Simulation summary

At the r²SCAN+rVV10 level, an O atom (in HO2; bonded to H and O, and to Hf of the surface; donating an H bond to O) of reacted H2O2 (split into HO2 (on Hf) and H (on O)) on clean (001)-oriented monoclinic HfO2 surface (coverage 0.95 per nm²) (remark: the surface is metastable, as it has a lower form; other products may be lower) shows a bonded O–H distance of 1.02 Å, a bond length d(O-O) of 1.49 Å, a r(O_ads–Hf_surf) of 2.23 Å, a donated H-bond length (H···O) of 1.63 Å and a height z (z = 0 at the top heavy atom of the adsorbate-free surface) of 0.8 Å.
At the RPBE ΔSCF on r²SCAN+rVV10 geometries level, a C atom (bonded to 3 H and N; C-N 1.47 Å; one of 7 alike) of intact adsorbed Mo(NMe2)4 on uncovered (110) face of molybdenum (coverage 0.89 per nm²) (remark: not checked against measurements; partly dissociated, with a bond stretched by over 18%) shows a core-level C 1s binding-energy shift (relative to C bonded to 3 H and N in gaseous Mo(NMe2)4, after adding the adsorbate-free surface's work function) of -0.75 eV.
At the DD-PBE0 on HSE06 geometries level, the Au_i defect in alpha-Al2O3 in R-3c (charge 0, spin 1/2, about C1 symmetry, nucleus: O with 4 Al at 1.84 to 2.10 Å, 2.68 Å from the atom with the most spin) (remark: this charge is never the stable one) shows a ¹⁷O isotropic hyperfine coupling constant of -52.2 MHz, an A_dip(¹⁷O) (A∥ = A_iso + 2A_dip) of -4.14 MHz, an eQV_zz/h at the ¹⁷O nucleus of 2.17 MHz and an integrated spin magnetization in the atom's Voronoi volume of 0.031 electrons.
According to PBEsol on r²SCAN geometries, one impact of a neutral 25 eV Ar atom on initially bare W(110), after adding 14.2 F per nm² (incident along the normal, aimed at a point 0.1 Å from the middle of the widest gap between the top atoms, on a line that passes 1.92 Å from F 1.6 Å above the top and 1.74 Å from F 1.2 Å above the top, slab at 0 K) (remark: not checked against measurements; one trajectory, not a mean) has a net energy change of the relaxed slab plus any departed species at rest, relative to the pristine slab and the free projectile of 0.50 eV.
At the rev-vdW-DF2 level, the band of the Si-O stretch of OH bonded to Si (mixed with the bend of OH bonded to Si; motion of the slab's own bonds; 5 modes per cell) at the reacting site before the step O-H* + BCl3 → O-BCl2* + HCl on α-cristobalite SiO2(101) with 4.9 single silanols per nm² (1.6 nm² cell) shows a d_avg of the bonds involved in the stretching mode of 1.644 Å.
At the r²SCAN+rVV10//rev-vdW-DF2 level, dissociation of adsorbed H2 into 2 adsorbed H on Ir(211) precovered with 2.2 MeCp per nm² (1.82 nm² cell) (remark: the same calculation in rev-vdW-DF2 missed its lab check on clean surfaces' barriers; it may split as it lands; the barrier may be too high, as the path starts above the reactants' lowest state; the saddle is mainly another motion than the bond's breaking) shows a forward barrier Ea,fwd, referenced to the adsorbed reactant of 0.43 eV.
At the DD-PBE0 on r²SCAN geometries level, an extra Ru atom in amorphous TeO2 (charge +2, Fermi level at mid-gap, mean over cells' lowest sites) (remark: not checked against measurements; a learned potential made the glass) shows a dissolution energy with respect to a free Ru atom of -4.21 eV.
According to HSE06 hybrid DFT, O_i near the a-HfO2/a-InGaZnO4 interface (5.5 Å into the amorphous HfO2 from interface 2, bonded to 2 Hf + 1 O at charge +2, bonded to 3 Hf at charge -2) (remark: one site in one model; its depth differs with its charge) has a spin-only total magnetic moment of the supercell, charge state +1 of 1 μB, a length of the shortest bond formed by the O atom, with O, in the +1 charge state of 1.312 Å, an atomic charge of O in the intrinsic atomic orbital basis, charge state +1 of -0.17 e and a largest Hirshfeld-projected spin on any one atom, an O atom, charge state +1 of 0.51 μB.
According to DD-PBE0 on HSE06 geometries, Ga on Zr's site next to Nb on Zr's site in monoclinic ZrO2 in P21/c (charge -1, spin 1/2, about C1 symmetry) has a net unpaired spin on all gallium atoms combined of 0.01 electrons, a net unpaired spin on all niobium atoms combined of 0.76 electrons, a net unpaired spin on all oxygen atoms combined of 0.19 electrons and a net unpaired spin on all zirconium atoms combined of 0.05 electrons.
At the r2SCAN meta-GGA level, a Zn atom (bonded to 4 O; 3.58 Å from the defect) at an O vacancy (charge 0; the missing O was bonded to 2 In and 1 Ga; nearest metals In at 1.5 Å, In at 2.0 Å, Ga at 2.1 Å, Ga at 3.2 Å and Zn at 3.4 Å) in amorphous In-Ga-Zn oxide (In:Ga:Zn = 2:1:2) (remark: not checked against measurements; a learned potential made the glass; with the core hole its sign may differ) shows an initial-state ΔBE(Zn 1s) vs. the Zn mean in the defect-free film of 0.15 eV and an initial-state chemical shift of the Zn 1s XPS binding energy from the same atom's defect-free value of -0.14 eV.
According to r²SCAN+rVV10, Ga-doped zinc-blende Zn0.67Mg0.33O (4.17% of cation sites) with 2.08% compensating cation vacancies (stress-free, one quasi-random Zn29Mg16Ga2O48 cell) has an effective coordination number of oxygen of 3.9 and a mean O bond length of 1.958 Å.
According to RPBE//rev-vdW-DF2, the surface reaction HI_ad → H_ad + I_ad on Rh(111) in the presence of 11.9 preadsorbed F per nm² (1.01 nm² cell) (remark: any barrier to entering the layer is left out; no saddle, as the path falls straight to the products) has an E_max(proposed path) − E(gas-phase reactant) of 0.65 eV.